Computed values

When K6WP4 in P63mc is calculated with r2SCAN+rVV10, the VB1–VB2 splitting is 0.00 eV.
When C6H8B2O4 in P-1 is calculated with r2SCAN+rVV10, the VB1–VB2 splitting is 0.41 eV.
We ran r2SCAN+rVV10 on CsTlPbBr6 in P312 and found that its VB1–VB2 splitting is 0.54 eV.
We ran DFT-r2SCAN on SrCaSi2P4 in I-4 and found that its VB1–VB2 splitting is 1.08 eV.
When Na2AuBi in Cmcm is calculated with r2SCAN+rVV10, the VB1–VB2 splitting is 0.17 eV.
We ran DFT-r2SCAN on BaSc2(SeO3)4 in P-1 and found that its VB1–VB2 splitting is 0.25 eV.
When Zn3As2O6 in Pbam is calculated with DFT-r2SCAN, the VB1–VB2 splitting is 0.00 eV.
We ran r2SCAN+rVV10 on C9H15N3O6S in P-1 and found that its VB1–VB2 splitting is 0.06 eV.